tetragonal GdRh2In (P4/mmm) | r²SCAN | ⟨V_Bader⟩(Gd) 15.1 Å3 | ⟨V_Bader⟩(Rh) 20.0 Å3 | ⟨V_Bader⟩(In) 17.4 Å3
tetragonal Zr4PdZn3 (P4/mmm) | r²SCAN | ⟨V_Bader⟩(Zr) 16.3 Å3 | ⟨V_Bader⟩(Pd) 22.7 Å3 | ⟨V_Bader⟩(Zn) 19.7 Å3
C3H16F7N (P63) | r2SCAN+rVV10 | ⟨V_Bader⟩(C) 9.4 Å3 | ⟨V_Bader⟩(H) 3.9 Å3 | ⟨V_Bader⟩(N) 8.3 Å3 | ⟨V_Bader⟩(F) 18.2 Å3
hexagonal Y3AgAl3Sn2 (P-62m) | r²SCAN | ⟨V_Bader⟩(Y) 17.0 Å3 | ⟨V_Bader⟩(Ag) 27.4 Å3 | ⟨V_Bader⟩(Al) 17.8 Å3 | ⟨V_Bader⟩(Sn) 35.5 Å3
tetragonal NiPt (I4/mmm) | r²SCAN | ⟨V_Bader⟩(Ni) 10.2 Å3 | ⟨V_Bader⟩(Pt) 16.0 Å3
tetragonal YFeRh4Ga2 (P4/mmm) | r²SCAN | ⟨V_Bader⟩(Y) 12.5 Å3 | ⟨V_Bader⟩(Fe) 10.3 Å3 | ⟨V_Bader⟩(Rh) 17.7 Å3 | ⟨V_Bader⟩(Ga) 12.8 Å3
monoclinic Ta4V2Si3C3 (C2/c) | r²SCAN | ⟨V_Bader⟩(Ta) 12.7 Å3 | ⟨V_Bader⟩(V) 8.9 Å3 | ⟨V_Bader⟩(Si) 17.4 Å3 | ⟨V_Bader⟩(C) 11.0 Å3
hexagonal ordered Hf0.5Ti0.5As (P-6m2) | r²SCAN | ⟨V_Bader⟩(Hf) 14.0 Å3 | ⟨V_Bader⟩(Ti) 10.5 Å3 | ⟨V_Bader⟩(As) 24.8 Å3
cubic Ce3Sn (Pm-3m) | r²SCAN | ⟨V_Bader⟩(Ce) 26.2 Å3 | ⟨V_Bader⟩(Sn) 37.1 Å3
SrRu4P3 (P4/mmm) | r²SCAN | ⟨V_Bader⟩(Sr) 18.3 Å3 | ⟨V_Bader⟩(Ru) 16.1 Å3 | ⟨V_Bader⟩(P) 16.8 Å3
CeBr8 (C2/c) | r2SCAN+rVV10 | ⟨V_Bader⟩(Ce) 19.1 Å3 | ⟨V_Bader⟩(Br) 37.0 Å3
orthorhombic CuAg5Au2 (Pbam) | r²SCAN | ⟨V_Bader⟩(Cu) 12.0 Å3 | ⟨V_Bader⟩(Ag) 16.5 Å3 | ⟨V_Bader⟩(Au) 19.3 Å3
tetragonal SrPdAu4In (I-4m2) | r²SCAN | ⟨V_Bader⟩(Sr) 17.2 Å3 | ⟨V_Bader⟩(Pd) 18.1 Å3 | ⟨V_Bader⟩(Au) 22.4 Å3 | ⟨V_Bader⟩(In) 16.5 Å3
monoclinic RhAsP (P2_1) | r²SCAN | ⟨V_Bader⟩(Rh) 15.4 Å3 | ⟨V_Bader⟩(As) 17.4 Å3 | ⟨V_Bader⟩(P) 16.0 Å3
monoclinic KMn5Se8 (C2/m) | r²SCAN | ⟨V_Bader⟩(K) 22.7 Å3 | ⟨V_Bader⟩(Mn) 11.2 Å3 | ⟨V_Bader⟩(Se) 29.3 Å3
Ti3WRh2 (P4/mmm) | r²SCAN | ⟨V_Bader⟩(Ti) 9.6 Å3 | ⟨V_Bader⟩(W) 21.1 Å3 | ⟨V_Bader⟩(Rh) 20.3 Å3
triclinic C28H29ClCuN3O4 (P1) | r2SCAN+rVV10 | ⟨V_Bader⟩(N) 11.5 Å3 | ⟨V_Bader⟩(H) 6.4 Å3 | ⟨V_Bader⟩(Cu) 12.4 Å3 | ⟨V_Bader⟩(C) 10.1 Å3 | ⟨V_Bader⟩(O) 17.7 Å3 | ⟨V_Bader⟩(Cl) 5.5 Å3
Ni5Cu2Zn2 (P-1) | r²SCAN | ⟨V_Bader⟩(Ni) 11.3 Å3 | ⟨V_Bader⟩(Cu) 11.0 Å3 | ⟨V_Bader⟩(Zn) 10.9 Å3
monoclinic C6H12F6N2OSi (P2_1) | r2SCAN+rVV10 | ⟨V_Bader⟩(N) 12.8 Å3 | ⟨V_Bader⟩(H) 3.3 Å3 | ⟨V_Bader⟩(Si) 2.3 Å3 | ⟨V_Bader⟩(C) 10.7 Å3 | ⟨V_Bader⟩(O) 18.5 Å3 | ⟨V_Bader⟩(F) 14.8 Å3
monoclinic Ca3Pd2Au4 (C2/m) | r²SCAN | ⟨V_Bader⟩(Ca) 14.2 Å3 | ⟨V_Bader⟩(Pd) 24.0 Å3 | ⟨V_Bader⟩(Au) 27.1 Å3
tetragonal Sr12Sn4N3 (P4/mmm) | r²SCAN | ⟨V_Bader⟩(Sr) 22.1 Å3 | ⟨V_Bader⟩(Sn) 61.5 Å3 | ⟨V_Bader⟩(N) 21.2 Å3
rhombohedral K3Y3HfSe8 (R-3m) | r2SCAN+rVV10 | ⟨V_Bader⟩(K) 21.7 Å3 | ⟨V_Bader⟩(Y) 15.1 Å3 | ⟨V_Bader⟩(Hf) 13.5 Å3 | ⟨V_Bader⟩(Se) 38.5 Å3
Ca3RhZn8 (R3m) | r²SCAN | ⟨V_Bader⟩(Ca) 13.5 Å3 | ⟨V_Bader⟩(Rh) 23.3 Å3 | ⟨V_Bader⟩(Zn) 18.3 Å3
monoclinic Sr3Au4Sn2 (C2/m) | r²SCAN | ⟨V_Bader⟩(Sr) 19.4 Å3 | ⟨V_Bader⟩(Au) 31.0 Å3 | ⟨V_Bader⟩(Sn) 27.7 Å3
monoclinic NaGeI3 (P2_1/m) | r2SCAN+rVV10 | ⟨V_Bader⟩(Na) 9.9 Å3 | ⟨V_Bader⟩(Ge) 19.6 Å3 | ⟨V_Bader⟩(I) 48.4 Å3
orthorhombic Fe3OF5 (Cmmm) | r2SCAN+U | ⟨V_Bader⟩(Fe) 9.0 Å3 | ⟨V_Bader⟩(O) 13.9 Å3 | ⟨V_Bader⟩(F) 13.1 Å3
monoclinic GeNb2Se4 (P2_1/c) | r2SCAN+rVV10 | ⟨V_Bader⟩(Ge) 16.0 Å3 | ⟨V_Bader⟩(Nb) 13.5 Å3 | ⟨V_Bader⟩(Se) 28.0 Å3
rhombohedral Sc4Cu2AgAl (R-3m) | r²SCAN | ⟨V_Bader⟩(Sc) 12.0 Å3 | ⟨V_Bader⟩(Cu) 23.1 Å3 | ⟨V_Bader⟩(Ag) 28.0 Å3 | ⟨V_Bader⟩(Al) 25.1 Å3
orthorhombic Hf3Ni2Cu (Cmmm) | r²SCAN | ⟨V_Bader⟩(Hf) 14.5 Å3 | ⟨V_Bader⟩(Ni) 17.8 Å3 | ⟨V_Bader⟩(Cu) 17.1 Å3
orthorhombic Sr3Ir2Ga2 (Pbcm) | r²SCAN | ⟨V_Bader⟩(Sr) 20.4 Å3 | ⟨V_Bader⟩(Ir) 31.4 Å3 | ⟨V_Bader⟩(Ga) 24.7 Å3
orthorhombic Pt5Cu (Cmmm) | r²SCAN | ⟨V_Bader⟩(Pt) 15.7 Å3 | ⟨V_Bader⟩(Cu) 9.8 Å3
Sc4InAlN2 (P-6m2) | r²SCAN | ⟨V_Bader⟩(Sc) 10.9 Å3 | ⟨V_Bader⟩(In) 30.9 Å3 | ⟨V_Bader⟩(Al) 28.9 Å3 | ⟨V_Bader⟩(N) 14.8 Å3